4H-SiC, Sc-for-Si substitution neighboring F at an interstitial site, 4H polytype, charge -1, spin 1/2, on the quasi-cubic site of Si, about C1 symmetry, nucleus: Si with 1 F at 1.88 Å and 4 C at 1.89 to 1.97 Å, 1.92 Å from the atom with the most spin
functional: DD-PBE0 on HSE06 geometries
remark: this charge is never the stable one; the isotropic part lacks core polarization
isotropic ²⁹Si hyperfine coupling a: 24.7 MHz
axial ²⁹Si hyperfine coupling b (A∥ = a + 2b): -0.60 MHz

HfSiO4 (I41/amd), vanadium (V, which isn't a vacancy) on Hf's site, charge -2, spin 3/2, about C2v symmetry, nucleus: Si with 4 O at 1.60 to 1.64 Å, 3.73 Å from the atom with the most spin, mean of 2 alike
functional: hybrid DFT (HSE06)
remark: the isotropic part lacks core polarization
isotropic ²⁹Si hyperfine coupling a: -5.25 MHz
axial ²⁹Si hyperfine coupling b (A∥ = a + 2b): -0.47 MHz

diamond cubic Si (Fd-3m), Au on Si's site next to interstitial Mn, charge 0, spin 2, about Cs symmetry, nucleus: Si with 3 Si at 2.33 to 2.38 Å, 1 Au at 2.44 Å and 1 Mn at 2.77 Å, 2.77 Å from the atom with the most spin
functional: PBEsol on HSE06 geometries
remark: sensitive to the k-mesh; the isotropic part lacks core polarization
isotropic ²⁹Si hyperfine coupling a: -5.91 MHz
axial ²⁹Si hyperfine coupling b (A∥ = a + 2b): -2.76 MHz

β-Si$_3$N$_4$ (P6$_3$/m), Hf-for-Si substitution neighboring a vacant N site, charge -2, spin 1/2, on the N site with 3 Si at a mean 1.74 Å, about Cs symmetry, nucleus: Si with 4 N at 1.68 to 1.75 Å, 3.03 Å from the atom with the most spin, mean of 2 alike
functional: r2SCAN on HSE06 geometries
remark: the isotropic part lacks core polarization
isotropic ²⁹Si hyperfine coupling a: -9.63 MHz
axial ²⁹Si hyperfine coupling b (A∥ = a + 2b): -0.58 MHz

zinc-blende Si$_{0.5}$Ge$_{0.5}$, Ga-for-Si substitution neighboring a Ga-for-Si substitution, an ordered alloy, charge -1, spin 1/2, about C2v symmetry, nucleus: Si with 4 Ge at 2.40 Å, 6.05 Å from the atom with the most spin, mean of 2 alike
functional: DD-PBE0 on HSE06 geometries
remark: the cell is far too small for this state; the isotropic part lacks core polarization
isotropic ²⁹Si hyperfine coupling a: -3.87 MHz
axial ²⁹Si hyperfine coupling b (A∥ = a + 2b): -3.09 MHz

α-quartz SiO2 (P3221), Ga on Si's site next to interstitial Na, charge +1, spin 1/2, about C1 symmetry, nucleus: Si with 4 O at 1.59 to 1.70 Å, 1.7 Å from the atom with the most spin
functional: hybrid DFT (HSE06)
remark: HSE06, which gave the structure, may spread the hole too far; the isotropic part lacks core polarization
isotropic ²⁹Si hyperfine coupling a: 29.5 MHz
axial ²⁹Si hyperfine coupling b (A∥ = a + 2b): -0.66 MHz

sinoite (Si$_2$N$_2$O), P-for-Si substitution neighboring a P-for-Si substitution, charge -1, spin 1/2, about C1 symmetry, nucleus: Si with 1 O at 1.63 Å and 3 N at 1.71 to 1.74 Å, 2.98 Å from the atom with the most spin
functional: DD-PBE0 on HSE06 geometries
remark: this charge is never the stable one; the isotropic part lacks core polarization
isotropic ²⁹Si hyperfine coupling a: -54.4 MHz
axial ²⁹Si hyperfine coupling b (A∥ = a + 2b): -2.65 MHz

zircon-type ZrSiO$_4$, F-for-O substitution neighboring a P-for-Si substitution, charge -1, spin 1/2, about C1 symmetry, nucleus: Si with 4 O at 1.60 to 1.63 Å, 3.65 Å from the atom with the most spin
functional: r2SCAN on HSE06 geometries
remark: this charge is never the stable one; the isotropic part lacks core polarization
isotropic ²⁹Si hyperfine coupling a: -10.1 MHz
axial ²⁹Si hyperfine coupling b (A∥ = a + 2b): -0.54 MHz